Simulation summary

Task: estimate the GGA-PBEsol result for Ni substituting for Pd (site 1 of 3) in PtPd5Ag4 (space group P4/mmm) (1 in 20).
Answer: substitution energy 0.71 eV

Q: What does rev-vdW-DF2 give for the Mo_Sc defect (next to 3 Si and 3 Te) in Sc₈Si₃Te₄Se (space group R-3m) (on 1 of 16 sublattice sites) (remark: doubtful: it includes the strain energy of another functional's geometry)?
A: The substitution energy is 2.96 eV.

Q: What does r²SCAN give for the Ga_Sn defect (7-fold site) in Co₃Sn₇ (space group Im-3m) (on 1 of 28 sublattice sites) (remark: doubtful)?
A: The substitution energy is -0.48 eV.

Task: estimate the LDA result for Si substituting for Al (5-fold site) in La2Ag2Al3 (space group C2/m) (1 in 12) (remark: doubtful: it includes the strain energy of another functional's geometry).
Answer: substitution energy -0.17 eV

Task: estimate the r2SCAN+rVV10 result for Ge substituting for N in Cu3N (space group Pm-3m) (1 in 8) (remark: doubtful).
Answer: substitution energy 1.44 eV

Q: What does WC give for the Sn_Si defect in Cu₂HgSiSe₄ (space group Pmn2₁) (on 1 of 4 sublattice sites) (remark: doubtful: it includes the strain energy of another functional's geometry)?
A: The substitution energy is 0.32 eV.

Task: estimate the r²SCAN result for the N_S defect (4-fold site) in Pd₃S₈ (space group R-3) (on 1 of 24 sublattice sites).
Answer: substitution energy 1.55 eV

Q: What does GGA-PBEsol give for the Sr_Bi defect in La₂BiO₂ (space group I4/mmm) (on 1 of 5 sublattice sites)?
A: The substitution energy is 1.38 eV.

Q: What does AM05 give for As substituting for P (site 1 of 2) in In2Al2NP3 (space group Pmm2) (1 in 12) (remark: doubtful: it includes the strain energy of another functional's geometry)?
A: The substitution energy is 0.28 eV.

Task: estimate the PET-OMat-S (machine-learned potential) result for the Sb_S defect in HgIn₄P₄S (space group R3m) (on 1 of 4 sublattice sites).
Answer: substitution energy 1.52 eV

Task: estimate the r²SCAN result for the Li_Hg defect in AgHg₂InTe₄ (space group I-42m) (on 1 of 8 sublattice sites) (remark: doubtful).
Answer: substitution energy -1.14 eV

Task: estimate the r²SCAN result for the Sn_W defect in tungstia (space group P-42₁m) (on 1 of 8 sublattice sites) (remark: doubtful: the cells may differ in a second way, such as a distortion that only some of them made, so their differences needn't come from the stated change).
Answer: substitution energy 6.92 eV

Q: What does PET-OMat-S (machine-learned potential) give for the Ga_Si defect (site 2 of 2) in ordered Sn₁.₅Si₁.₅N₄ (space group C2) (on 1 of 6 sublattice sites)?
A: The substitution energy is 1.91 eV.

Q: What does SevenNet-l3i5 (machine-learned potential) give for the In_Cd defect in ordered Mg₀.₇₅Cd₀.₂₅O (space group Cmmm) (on 1 of 4 sublattice sites)?
A: The substitution energy is 0.63 eV.

Task: estimate the r²SCAN result for Rb substituting for K (site 1 of 2) in K2BaSnI6 (space group R3) (1 in 6).
Answer: substitution energy -0.05 eV

Task: estimate the r2SCAN+rVV10 result for the Mn_Cu defect in Rh₂CuSi (space group Fm-3m) (on 1 of 8 sublattice sites).
Answer: substitution energy -0.78 eV

Task: estimate the PET-MAD-S 1.6 (machine-learned potential) result for the In_Sn defect in Heusler NbNi₂Sn (on 1 of 8 sublattice sites).
Answer: substitution energy 0.00 eV

Task: estimate the GGA-PBEsol result for Ge-site vanadium (6-fold site) in post-titanite CaGe₂O₅ (on 1 of 8 sublattice sites).
Answer: substitution energy -1.93 eV

Q: What does r2SCAN+D4 give for the O_N defect (next to 1 Al and 3 Ga) in InGa₅Al₂N₈ (space group P-4m2) (on 1 of 16 sublattice sites) (remark: doubtful)?
A: The substitution energy is -0.72 eV.

Q: What does GGA-PBEsol give for Ge substituting for Cd in MgCdZn2O4 (space group I-4) (1 in 5) (remark: doubtful)?
A: The substitution energy is 0.17 eV.

Task: estimate the SevenNet-0 (machine-learned potential) result for the In_Zn defect in LN-type zinc metatitanate (on 1 of 8 sublattice sites).
Answer: substitution energy 0.27 eV

Task: estimate the r2SCAN+rVV10 result for the Pt_Cd defect in cadmium indium oxide (space group I4₁/amd) (on 1 of 4 sublattice sites) (remark: doubtful: the run may have ended in a false, metastable or unconverged electronic or spin state).
Answer: substitution energy 4.90 eV

Task: estimate the r²SCAN result for the Cd_Pb defect (site 1 of 4) in Pb₄Sn₃S₆Se (space group Cm) (on 1 of 12 sublattice sites).
Answer: substitution energy 0.00 eV

Task: estimate the MACE-MPA-0 (machine-learned potential) result for the Al_Ge defect in scandium monogermanide (space group C2/c) (on 1 of 14 sublattice sites).
Answer: substitution energy 0.78 eV